Computed values

With PBEsol ΔSCF on r2SCAN+rVV10 geometries, we obtain for a Cl atom (bonded to 3 Ru of the surface; one of 2 alike) of the adsorbed product of the step MoO2Cl* → MoO2* + Cl* (earlier: MoO2Cl2 dissociates at its bond to Cl) on bare Ru(0001) surface (coverage 0.99 per nm²) (remark: not checked against measurements; the product may have lower forms) a core-level Cl 2p3/2 binding-energy shift (relative to Cl bonded to Mo in gaseous MoO2Cl2, after adding the adsorbate-free surface's work function) of -2.48 eV.

Calculations on a Cl atom (bonded to Ta; Cl-Ta 2.25 Å; one of 2 alike) of intact adsorbed TaCl5 on unpassivated silicon (100) in the p(2×2) tilted-dimer structure (coverage 0.85 per nm²) with PBEsol ΔSCF on r2SCAN+rVV10 geometries (remark: not checked against measurements; partly dissociated, with a bond stretched by over 18%; at best metastable, as a reacted form is lower; less sure, as electrons probably drifted into a level that the hole pulls down) yield a core-level Cl 2p3/2 binding-energy shift (relative to Cl bonded to Ta in gaseous TaCl5, 2.27 Å from its heavy neighbour) of -1.67 eV.

With r2SCAN ΔSCF on r2SCAN+rVV10 geometries, we obtain for a Cl atom (bonded to Si of the surface) of reacted AlCl3 (split into AlCl2 (on O) and Cl (on Si)) on dried non-crystalline SiO2 with strained, surface-exposed Si and free OH at an areal density of 1.4 nm⁻² (coverage 0.69 per nm²) (remark: not checked against measurements; one small patch, and a learned potential made the glass; the surface is metastable, as it has a lower form; other products may be lower) a core-level Cl 2p3/2 binding-energy shift (relative to Cl bonded to Al in gaseous AlCl3) of -0.67 eV, an initial-state part of the Cl 2p3/2 shift (relative to Cl bonded to Al in gaseous AlCl3) of 0.13 eV and a final-state (screening) part of the Cl 2p3/2 shift (relative to Cl bonded to Al in gaseous AlCl3) of -0.80 eV.

Calculations on a Cl atom (bonded to Ir of the surface; accepting an H bond from O) of reacted SiHCl3 (split into Cl2Si (on Ir and O), H (on O) and Cl (on Ir)) on p(2×2)-O/Ir(111) (0.25 ML, fcc hollow) (coverage 0.98 per nm²) with r2SCAN ΔSCF on r2SCAN+rVV10 geometries (remark: not checked against measurements; other products may be lower) yield a core-level Cl 2p3/2 binding-energy shift (relative to Cl bonded to Si in gaseous SiHCl3, after adding the adsorbate-free surface's work function) of -3.60 eV, an initial-state part of the Cl 2p3/2 shift (relative to Cl bonded to Si in gaseous SiHCl3, after adding the adsorbate-free surface's work function) of -0.39 eV and a final-state (screening) part of the Cl 2p3/2 shift (relative to Cl bonded to Si in gaseous SiHCl3, after adding the adsorbate-free surface's work function) of -3.21 eV.

With PBEsol ΔSCF on r2SCAN+rVV10 geometries, we obtain for a Cl atom (bonded to Hf of the surface) of reacted MoO2Cl2 (split into ClMoO2 (on Hf and O) and Cl (on Hf)) on bare monoclinic-phase HfO2 (001) substrate (coverage 0.95 per nm²) (remark: not checked against measurements; the surface is metastable, as it has a lower form; other products may be lower) a core-level Cl 2p3/2 binding-energy shift (relative to Cl bonded to Mo in gaseous MoO2Cl2) of -2.95 eV.

With RPBE ΔSCF on r2SCAN+rVV10 geometries, we obtain for a Cl atom (bonded to 2 Al and Ni of the surface) of reacted SOCl2 (split into OS (on Al and Ni) and 2 × Cl (on Al and Ni)) on bare NiAl(110) (coverage 1.08 per nm²) (remark: not checked against measurements; other products may be lower) a core-level Cl 2p3/2 binding-energy shift (relative to Cl bonded to S in gaseous SOCl2, after adding the adsorbate-free surface's work function) of -2.92 eV.

With r2SCAN ΔSCF on r2SCAN+rVV10 geometries, we obtain for a Cl atom (in Cl3Hf; bonded to Hf, and to Mo of the surface) of reacted HfCl4 (split into Cl3Hf (on Mo and O) and Cl (on Mo)) on Mo(110) with one threefold-site O atom per two top-layer Mo atoms (2×1 periodicity) (coverage 0.89 per nm²) (remark: not checked against measurements; other products may be lower) a core-level Cl 2p3/2 binding-energy shift (relative to Cl bonded to Hf in gaseous HfCl4, after adding the adsorbate-free surface's work function) of -1.99 eV, an initial-state part of the Cl 2p3/2 shift (relative to Cl bonded to Hf in gaseous HfCl4, after adding the adsorbate-free surface's work function) of 0.52 eV and a final-state (screening) part of the Cl 2p3/2 shift (relative to Cl bonded to Hf in gaseous HfCl4, after adding the adsorbate-free surface's work function) of -2.51 eV.

With r2SCAN ΔSCF on r2SCAN+rVV10 geometries, we obtain for a Cl atom (bonded to Si, and to Zr of the surface) of intact adsorbed SiMe3Cl on hydroxylated monoclinic ZrO2 (-111) facet with 4.5 μ-OH groups per nm² (coverage 0.75 per nm²) (remark: not checked against measurements; at best metastable, as a reacted form is lower) a core-level Cl 2p3/2 binding-energy shift (relative to Cl bonded to Si in gaseous SiMe3Cl) of -0.53 eV, an initial-state part of the Cl 2p3/2 shift (relative to Cl bonded to Si in gaseous SiMe3Cl) of 0.76 eV and a final-state (screening) part of the Cl 2p3/2 shift (relative to Cl bonded to Si in gaseous SiMe3Cl) of -1.29 eV.

Calculations on a Cl atom (bonded to Si; accepting an H bond from O) of intact adsorbed SiHCl3 on OH-terminated amorphous Al2O3 (7.2 OH nm⁻²) (coverage 0.90 per nm²) with PBEsol ΔSCF on r2SCAN+rVV10 geometries (remark: not checked against measurements; one small patch, and a learned potential made the glass; the surface is metastable, as it has a lower form; at best metastable, as a reacted form is lower; a bond of the surface opens) yield a core-level Cl 2p3/2 binding-energy shift (relative to Cl bonded to Si in gaseous SiHCl3) of -2.93 eV.

With r2SCAN ΔSCF on r2SCAN+rVV10 geometries, we obtain for a Cl atom (bonded to Mo) of intact adsorbed MoCl5 on bare Cu(111) surface (coverage 1.14 per nm²) (remark: not checked against measurements; a charge-transfer final state, so the main line may lie higher; may include a change of magnetic state) a core-level Cl 2p3/2 binding-energy shift (relative to Cl bonded to H in gaseous HCl, after adding the adsorbate-free surface's work function) of -5.31 eV and a final-state (screening) part of the Cl 2p3/2 shift (relative to Cl bonded to H in gaseous HCl, after adding the adsorbate-free surface's work function) of -3.91 eV.

Calculations on a Cl atom (in Cl3W; bonded to W, and to W of the surface) of reacted WCl5 (split into Cl3W (on W) and 2 × Cl (on W)) on bare W(110) (coverage 0.88 per nm²) with r2SCAN ΔSCF on r2SCAN+rVV10 geometries (remark: not checked against measurements; other products may be lower) yield a core-level Cl 2p3/2 binding-energy shift (relative to Cl bonded to H in gaseous HCl, after adding the adsorbate-free surface's work function) of -3.43 eV, an initial-state part of the Cl 2p3/2 shift (relative to Cl bonded to H in gaseous HCl, after adding the adsorbate-free surface's work function) of 0.88 eV and a final-state (screening) part of the Cl 2p3/2 shift (relative to Cl bonded to H in gaseous HCl, after adding the adsorbate-free surface's work function) of -4.31 eV.

Calculations on a Cl atom (in ClSi; bonded to Si) of reacted Si2Cl6 (split into Cl3Si2 (on Ru) and 3 × Cl (on Al and Ru)) on clean (110)-oriented RuAl surface (coverage 1.00 per nm²) with PBEsol ΔSCF on r2SCAN+rVV10 geometries (remark: not checked against measurements; other products may be lower) yield a core-level Cl 2p3/2 binding-energy shift (relative to Cl bonded to Si in gaseous Si2Cl6, after adding the adsorbate-free surface's work function) of -2.20 eV.